{"formula": "monoclinic HfO2", "sg": "P21/c", "case": "S on O's site next to Sn on Hf's site, charge -2, on the O site with 3 Hf at 2.04 to 2.14 Å, atom: S with 4 Hf at 2.38 to 3.13 Å, 1 Sn at 2.65 Å and 8 O at 2.65 to 3.04 Å, part of the defect", "xc": "HSE06 ΔSCF on r²SCAN geometries", "remark": "such values missed their lab check, which had only other elements", "core-level S 2p binding-energy shift (relative to S on O's site at charge 0) [eV]": -0.56}
{"formula": "cubic zinc sulphide", "case": "defect pair of sodium substituting for zinc and a zinc vacancy (Na_Zn–V_Zn), charge -1, atom: S with 1 S at 2.11 Å, 2 Zn at 2.40 Å and 1 Na at 2.61 Å, 2.0 Å from the defect", "xc": "HSE06 ΔSCF on r²SCAN geometries", "remark": "such values missed their lab check, which had only other elements", "core-level S 2p binding-energy shift (relative to the perfect crystal) [eV]": 0.53}
{"formula": "4H-silicon carbide", "sg": "P6₃mc", "case": "defect pair of phosphorus substituting for silicon and sulfur substituting for carbon (P_Si–S_C), 4H polytype, charge +1, on the Si site with 4 C at 1.88 to 1.89 Å and the C site with 4 Si at 1.88 to 1.90 Å, atom: S with 3 Si at 2.14 to 2.15 Å and 1 P at 2.63 Å, part of the defect", "xc": "PBEsol ΔSCF on r²SCAN geometries", "remark": "such values missed their lab check, which had only other elements", "core-level S 2p binding-energy shift (relative to S on C's site at charge +2) [eV]": -1.19}